Calculated properties

At the DFT-r2SCAN level, the O_C–Mg_Si pair in 4H-SiC (4H, q = -1, Cs symmetry) shows a ⟨d(O–Si)⟩ over 2 Si neighbors of the defect O of 1.755 Å and a net integrated spin magnetization of 1 μ_B.